- Al₃GaIn₂N₆ [No. 157]: RPBE (remark: doubtful: it includes the strain energy of another functional's geometry) heat of formation -0.66 eV per atom